Calculated properties

Compound & Symmetry & Case & Functional & Result & measured \\
\hline
ZrSe2 & R-3m & (0001) surface & r²SCAN+rVV10 & specific surface energy 0.1 J m-2 & - \\
MgGeP2 & I-42d & - & r2SCAN & density 2.99 g cm⁻³; formation energy with respect to competing phases 4 meV per atom; atomization energy per atom 3.49 eV/atom & MgGeP2 (sphalerite, F-43m): density 2.92 g/cm³ (298 K, X-ray) \\